First-principles data

At the r2SCAN meta-GGA level, MgAg4Sb (C2/m) shows a 400–700 nm absorption cross section per volume of a sphere in water in the small-particle limit of 15 μm²/μm³ and a 700–1350 nm absorption cross section per volume of a sphere in water in the small-particle limit of 2.8 μm²/μm³. At the r2SCAN meta-GGA level, Au₂SnSb (P4/mmm, No. 123) shows a 400–700 nm absorption cross section per volume of a sphere in water in the small-particle limit of 6.5 μm²/μm³ and a 700–1350 nm absorption cross section per volume of a sphere in water in the small-particle limit of 1.8 μm²/μm³. According to r2SCAN meta-GGA, Rh₃PtZn₄ (P4/mmm, No. 123) has a 400–700 nm absorption cross section per volume of a sphere in water in the small-particle limit of 19 μm²/μm³ and a 700–1350 nm absorption cross section per volume of a sphere in water in the small-particle limit of 6.6 μm²/μm³. According to r2SCAN meta-GGA, Hf₃Zr₂Pt₂ (C2/m, No. 12) has a 400–700 nm absorption cross section per volume of a sphere in water in the small-particle limit of 15 μm²/μm³ and a 700–1350 nm absorption cross section per volume of a sphere in water in the small-particle limit of 4.8 μm²/μm³. According to r2SCAN meta-GGA, LaScSn (P4/nmm, No. 129) has a 400–700 nm absorption cross section per volume of a sphere in water in the small-particle limit of 15 μm²/μm³ and a 700–1350 nm absorption cross section per volume of a sphere in water in the small-particle limit of 5.0 μm²/μm³. At the r²SCAN+rVV10 level, Sc4Bi3Se (Cmmm) shows a 400–700 nm absorption cross section per volume of a sphere in water in the small-particle limit of 13 μm²/μm³ and a 700–1350 nm absorption cross section per volume of a sphere in water in the small-particle limit of 5.7 μm²/μm³. At the r2SCAN meta-GGA level, Au₃Zn₂Sn₂ (C2/m, No. 12) shows a 400–700 nm absorption cross section per volume of a sphere in water in the small-particle limit of 13 μm²/μm³ and a 700–1350 nm absorption cross section per volume of a sphere in water in the small-particle limit of 2.4 μm²/μm³. According to r2SCAN meta-GGA, WNi₆Ir (Fmmm, No. 69) has a 400–700 nm absorption cross section per volume of a sphere in water in the small-particle limit of 10 μm²/μm³ and a 700–1350 nm absorption cross section per volume of a sphere in water in the small-particle limit of 2.7 μm²/μm³. According to r2SCAN meta-GGA, LaPd₁₂Bi₃ (P4/mmm, No. 123) has a 400–700 nm absorption cross section per volume of a sphere in water in the small-particle limit of 14 μm²/μm³ and a 700–1350 nm absorption cross section per volume of a sphere in water in the small-particle limit of 4.4 μm²/μm³. According to r2SCAN meta-GGA, CaHf₂Ir₃ (P4/mmm, No. 123) has a 400–700 nm absorption cross section per volume of a sphere in water in the small-particle limit of 19 μm²/μm³ and a 700–1350 nm absorption cross section per volume of a sphere in water in the small-particle limit of 5.4 μm²/μm³. According to r2SCAN meta-GGA, Y6In2CO (Fm-3m) has a 400–700 nm absorption cross section per volume of a sphere in water in the small-particle limit of 15 μm²/μm³ and a 700–1350 nm absorption cross section per volume of a sphere in water in the small-particle limit of 3.5 μm²/μm³. At the r2SCAN meta-GGA level, BaPd5As2 (Immm) shows a 400–700 nm absorption cross section per volume of a sphere in water in the small-particle limit of 20 μm²/μm³ and a 700–1350 nm absorption cross section per volume of a sphere in water in the small-particle limit of 8.6 μm²/μm³.